Compound  Space group  Functional  Result
ZrTaC2  R-3m  r2SCAN  n(Zr 4d) per atom summed over filled states 2.8; n(Ta 5d) per atom summed over filled states 3.6; n(C 2p) per atom summed over filled states 3.4; occupied C 2p band centre relative to EF -3.98 eV
Ag3BO3  No. 155  r2SCAN  n(Ag 4d) per atom summed over filled states 9.8; occupied Ag 4d band centre relative to EF -2.75 eV; n(B 2p) per atom summed over filled states 1.0; occupied B 2p band centre relative to EF -5.16 eV; n(O 2p) per atom summed over filled states 5.0; occupied O 2p band centre relative to EF -3.75 eV